{"formula": "Te3SeO8", "sg": "C2, no. 5", "xc": "PBEsol", "Debye temperature from elastic constants [K]": 272.8}
{"formula": "LaIrCu", "sg": "P-6m2", "xc": "GAM", "remark": "doubtful: it relaxed to a cell whose proportions differ from the given one's by over 8%", "Debye temperature from elastic constants [K]": 191.2}
{"formula": "Al3RhCu2", "sg": "Cmmm, no. 65", "xc": "PBEsol", "Debye temperature from elastic constants [K]": 460.3}
{"formula": "Hg3ZnTe4", "sg": "Pm", "xc": "Stillinger-Weber (force field)", "Debye temperature from elastic constants [K]": 151.6}
{"formula": "TaGaO4", "sg": "C2/m, no. 12", "xc": "SevenNet-0+D3(BJ) (machine-learned potential)", "Debye temperature from elastic constants [K]": 421.6}
{"formula": "GaInY", "sg": "P3m1, no. 156", "xc": "HSE06", "remark": "doubtful: it relaxed to a cell whose proportions differ from the given one's by over 8%", "Debye temperature from elastic constants [K]": 258.1}
{"formula": "Sr2H2BrI", "sg": "P4mm, no. 99", "xc": "PBEsol", "Debye temperature from elastic constants [K]": 232.6}
{"formula": "Sc3LuS3O4", "sg": "Amm2, no. 38", "xc": "MACE-MPA-0+D3(BJ) (machine-learned potential)", "Debye temperature from elastic constants [K]": 394.7}
{"formula": "CaYS2", "sg": "P4/mmm", "xc": "r2SCAN", "Debye temperature from elastic constants [K]": 449.8}
{"formula": "Sr2Ba2AsSbCl2", "sg": "P2/m, no. 10", "xc": "PBEsol", "Debye temperature from elastic constants [K]": 191.3}
{"formula": "PbLa2SnO6", "sg": "R3", "xc": "PBEsol", "Debye temperature from elastic constants [K]": 289.2}
{"formula": "ordered W0.75Mo0.25N", "sg": "Pm, no. 6", "xc": "PBEsol", "Debye temperature from elastic constants [K]": 365.1}
{"formula": "RbLi2VO4", "sg": "I-42m", "xc": "PBEsol", "Debye temperature from elastic constants [K]": 369.4}
{"formula": "SrCdOTe", "sg": "P63mc", "xc": "HSE06", "Debye temperature from elastic constants [K]": 219.3}
{"formula": "Sr2RaSe3", "sg": "P-3m1, no. 164", "xc": "vdW-DF2", "Debye temperature from elastic constants [K]": 217.3}
{"formula": "Ge3N2O3", "sg": "Cmcm", "xc": "HSE06", "Debye temperature from elastic constants [K]": 569.5}
{"formula": "RuZrSi2", "sg": "R-3m, no. 166", "xc": "HSE06", "Debye temperature from elastic constants [K]": 456.9}
{"formula": "InAgMg2S4", "sg": "I-42m, no. 121", "xc": "PBEsol", "Debye temperature from elastic constants [K]": 254.4}
{"formula": "RhAl2Ru3Mo2", "sg": "Amm2, no. 38", "xc": "PBEsol", "Debye temperature from elastic constants [K]": 446.5}
{"formula": "PbSrBa2Se4", "sg": "P2/m, no. 10", "xc": "LDA", "Debye temperature from elastic constants [K]": 223.8}
{"formula": "Rb3BrI2", "sg": "P-3m1, no. 164", "xc": "BLYP", "Debye temperature from elastic constants [K]": 118.9}
{"formula": "MnSr2SO6", "sg": "Fm-3m, no. 225", "xc": "PBEsol", "remark": "not the ground state", "Debye temperature from elastic constants [K]": 580.2}
{"formula": "Sc4AsP2Bi", "sg": "P2/m, no. 10", "xc": "PET-MAD-S 1.6 (machine-learned potential)", "Debye temperature from elastic constants [K]": 390.8}
{"formula": "AlGa4In2N7", "sg": "Imm2, no. 44", "xc": "GFN1-xTB (tight binding)", "Debye temperature from elastic constants [K]": 392.3}